First-principles data

Ga4 Na1(100) surface (I4/mmm), 8.4 Å thick film by rev-vdW-DF2 (remark: doubtful) → mean density of states in a window of roughly ±0.2 eV centred on EF 0.425 states/eV per atom
Pd1 Pt1, (100) thin film, t_film ≈ 9 Å, surface ∥ parent {111}_cubic, outermost Pd → Co by GGA-PBE → mean density of states in a window of roughly ±0.2 eV centred on EF 1.517 states/eV per atom, spin polarisation in the vicinity of the Fermi level -60.62 %, largest atomic spin magnetic moment 2.153 Bohr magnetons
As2 Ni2 Sr1(101) surface (I4/mmm), 7.7 Å thick film by GGA-PBE → mean density of states in a window of roughly ±0.2 eV centred on EF 0.569 states/eV per atom
B31 rhodium monogermanide(100) surface, 11.3 Å thick film by GGA-PBE → mean density of states in a window of roughly ±0.2 eV centred on EF 0.589 states/eV per atom
CoNiGeSi (Pmc21), (010) surface, 11.8 Å film by GGA-PBEsol → mean density of states in a window of roughly ±0.2 eV centred on EF 0.383 states/eV per atom
C1 Cr1 Mo1 N1(11-20) surface (P3m1), 7.0 Å thick film by DFT-LDA (remark: doubtful) → mean density of states in a window of roughly ±0.2 eV centred on EF 0.551 states/eV per atom
RuRhGa2 (Fm-3m), (110) surface, 4.2 Å film by GGA-PBEsol → mean density of states in a window of roughly ±0.2 eV centred on EF 1.271 states/eV per atom
FeCo4 (C2/m), (001) surface, 5.3 Å film by GGA-PBE → mean density of states in a window of roughly ±0.2 eV centred on EF 1.151 states/eV per atom, spin polarisation in the vicinity of the Fermi level -67.35 %, largest atomic spin magnetic moment 2.385 Bohr magnetons
iron diantimonide, (010) thin film, thickness of about 13 Å, with substitution of the outermost Sb by P by GGA-PBE → mean density of states in a window of roughly ±0.2 eV centred on EF 0.593 states/eV per atom, spin polarisation in the vicinity of the Fermi level -29.94 %, largest atomic spin magnetic moment 0.826 Bohr magnetons
pyrite palladium diselenide(100) surface, 15.8 Å thick film by r²SCAN → mean density of states in a window of roughly ±0.2 eV centred on EF 0.470 states/eV per atom
Se4 Sn1 Ti1 (C2/m) by DFT-LDA → mean density of states in a window of roughly ±0.2 eV centred on EF 0.368 states/eV per atom
ordered Ba₀.₇₅Sr₀.₂₅(110) surface (Fm-3m), 3.4 Å thick film by GGA-PBE (remark: doubtful) → mean density of states in a window of roughly ±0.2 eV centred on EF 2.092 states/eV per atom
Mo1 Ti1(010) surface (Cmmm), 9.2 Å thick film by DFT-LDA → mean density of states in a window of roughly ±0.2 eV centred on EF 1.033 states/eV per atom
C1 Ge1 Si1 Sn1(11-20) surface (P3m1), 5.6 Å thick film by GGA-PBE → mean density of states in a window of roughly ±0.2 eV centred on EF 0.351 states/eV per atom
C1 N1 Zr2(11-20) surface (R-3m), 6.5 Å thick film by r²SCAN (remark: doubtful) → mean density of states in a window of roughly ±0.2 eV centred on EF 0.467 states/eV per atom
lautite (CuAsS) (Pnma), (010) slab, 3.8 Å thick film by WC → mean density of states in a window of roughly ±0.2 eV centred on EF 0.161 states/eV per atom
ordered InAs₀.₅Sb₀.₅(010) surface (Cm), 8.5 Å thick film by GGA-PBE → mean density of states in a window of roughly ±0.2 eV centred on EF 0.433 states/eV per atom
Hf1 Nb1 O4(001) surface (I4₁/a), 7.8 Å thick film by GGA-PBE → mean density of states in a window of roughly ±0.2 eV centred on EF 0.858 states/eV per atom
C49 zirconium disilicide(001) surface, 11.0 Å thick film by GGA-PBEsol → mean density of states in a window of roughly ±0.2 eV centred on EF 0.286 states/eV per atom
Bi1 Pb1, (001) thin film, thickness of about 13 Å, with substitution of the outermost Pb by Sn by GGA-PBE (remark: doubtful) → mean density of states in a window of roughly ±0.2 eV centred on EF 0.634 states/eV per atom
N1 Nb1 Ta1(100) surface (P4/nmm), 7.8 Å thick film by DFT-LDA → mean density of states in a window of roughly ±0.2 eV centred on EF 0.762 states/eV per atom
La1 Sc1 Te1(100) surface (P4/nmm), 11.1 Å thick film by GGA-PBE → mean density of states in a window of roughly ±0.2 eV centred on EF 1.149 states/eV per atom
Al3 Nb1 Ti2(10-10) surface (P-3m1), 7.8 Å thick film by GGA-PBE → mean density of states in a window of roughly ±0.2 eV centred on EF 0.878 states/eV per atom
Au3 Cu1(111) surface (Pm-3m), 9.2 Å thick film by PBE+D3 (remark: doubtful) → mean density of states in a window of roughly ±0.2 eV centred on EF 0.294 states/eV per atom